Computed values

La2MnPd4Ge3 (P-4m2) | DFT (r2SCAN) | D(EF) 0.46 per eV per atom
Gd2Si2O7 (C2/m) | DFT (r2SCAN) | number of 5d electrons per gadolinium atom in filled states 1.1 | band center ε_5d − E_VBM of occupied Gd states -2.67 eV | number of 4f electrons per gadolinium atom in filled states 7.1 | band center ε_4f − E_VBM of occupied Gd states -1.97 eV | number of 3p electrons per silicon atom in filled states 0.9 | band center ε_3p − E_VBM of occupied Si states -3.85 eV
Ca2Au4InGa3 (P-4m2) | DFT (r2SCAN) | magnitude of the In quadrupole coupling constant 115 MHz | highest ν_NQR(In) 19.2 MHz
CsRbOs2O8 (C2/m) | r2SCAN+rVV10 shifted to the HSE06 gap | n(0) 1.77 | ion-clamped dielectric constant 3.12 | refractive index at a wavelength of 589 nm 1.63 | Δn(λ → ∞) 0.052 | birefringence Δn at 589 nm 0.134 | direct absorption edge (α = 1 μm⁻¹) 1.51 eV
CuInHfTe3 (Pnma) | r2SCAN+rVV10 | nearest-neighbour Cu–Te distance 2.63 Å | nearest-neighbour Hf–Te distance 2.79 Å | nearest-neighbour In–Te distance 3.29 Å
K7O2I2Br (I4/mmm) | r2SCAN+rVV10 | mean atoms-in-molecules (AIM) basin volume for K 22.2 Å3 | mean atoms-in-molecules (AIM) basin volume for O 20.8 Å3 | mean atoms-in-molecules (AIM) basin volume for I 61.4 Å3 | mean atoms-in-molecules (AIM) basin volume for Br 48.4 Å3
FeUSe3 (Cmcm) | hybrid DFT (HSE06) | theoretical band gap Eg 1.3 eV
Ti2NbS6 (C2/m) | r2SCAN+rVV10 | 46 component of the elastic stiffness tensor in Voigt notation 26.6 GPa
BaSr3N2H2 (Cm) | DFT (r2SCAN) | number of 5p electrons per barium atom in filled states 5.9 | band center ε_5p − E_VBM of occupied Ba states -12.23 eV | number of 2p electrons per nitrogen atom in filled states 4.8 | band center ε_2p − E_VBM of occupied N states -0.38 eV | number of 1s electrons per hydrogen atom in filled states 1.6 | band center ε_1s − E_VBM of occupied H states -2.94 eV
Np(BF4)3 (P6_3/m) | r2SCAN shifted to the HSE06 gap | n(0) 1.39 | ion-clamped dielectric constant 1.95 | refractive index at a wavelength of 589 nm 1.40 | Δn(λ → ∞) 0.003 | birefringence Δn at 589 nm 0.003 | Abbe number 99
NaAgGa2O4 (I-4) | DFT (r2SCAN) | electric field gradient Vzz at Na 1.44 ×10²¹ V/m² | Na-site field-gradient asymmetry parameter 0.00 | magnitude of the Na quadrupole coupling constant 3.62 MHz | highest ν_NQR(Na) 1.81 MHz | electric field gradient Vzz at Ag 8.01 ×10²¹ V/m² | Ag-site field-gradient asymmetry parameter 0.00
La2Au3Ga4Ge (P-4m2) | DFT (r2SCAN) | number of 4p electrons per germanium atom in filled states 2.7 | germanium 4p band centre (filled states only, Fermi level at zero) -3.67 eV